Computed values

We ran DFT-r2SCAN on a (001)-oriented AgAu8Pd2 surface (space group C2/m, #12) (12.3 Å slab) and found that its surface energy γ is 1.32 J m-2.

When a (100)-oriented BiNb5 surface (space group Cmmm, #65) (6.9 Å slab) is calculated with DFT-PBEsol, the surface energy γ is 1.94 J m-2.

When the (010) surface of TaW3 (space group Immm) (4.5 Å film) is calculated with DFT-r2SCAN, the surface energy γ is 3.28 J m-2.

We ran HISS on a (110)-oriented AgCa5 surface (space group P4/mmm, #123) (10.6 Å slab) (remark: doubtful: it includes the strain energy of another functional's geometry) and found that its surface energy γ is 0.49 J m-2.

When a (100)-oriented CuPd6As surface (space group I4/mmm, #139) (4.0 Å slab) is calculated with DFT-r2SCAN, the surface energy γ is 1.35 J m-2.

We ran DFT-r2SCAN on the (100) surface of SrPd2Si2 (space group I4/mmm) (6.4 Å film) and found that its surface energy γ is 1.06 J m-2.

When a (110)-oriented MoV surface (space group Fd-3m, #227) (4.3 Å slab) is calculated with DFT-r2SCAN, the surface energy γ is 2.96 J m-2.

When the (11-20) surface of LuPtP (space group P-6m2) (8.1 Å film) is calculated with DFT-PBEsol, the surface energy γ is 1.64 J m-2.

When a (100)-oriented Ta2ZrC surface (space group Cmmm, #65) (7.2 Å slab) is calculated with DFT (LDA) (remark: doubtful: it includes the strain energy of another functional's geometry), the surface energy γ is 2.63 J m-2.

When a (110)-oriented PtRhW surface (space group I4mm, #107) (7.8 Å slab) is calculated with DFT (LDA) (remark: doubtful: it includes the strain energy of another functional's geometry), the surface energy γ is 3.36 J m-2.

When a (10-10)-oriented Ni3Pt2Co surface (space group P-3m1, #164) (6.8 Å slab) is calculated with DFT-HSE06 (remark: doubtful: it includes the strain energy of another functional's geometry), the surface energy γ is 1.79 J m-2.

When a (11-20)-oriented Hg2Cd3S2Te3 surface (space group R3m, #160) (6.6 Å slab) is calculated with DFT-r2SCAN, the surface energy γ is 0.24 J m-2.